DFT results

Crystal; Space group; System; Functional; Longest distance from Br to its first shell of neighbours [Å]; Change in volume [%]
C₇H₄BrNS; P2₁; at a pressure of 1.5 GPa; HSE06+D3; 1.887; -11.26
WCl3Br; C2/m; at 1.5 GPa; r2SCAN+D3(BJ); 2.639; -6.077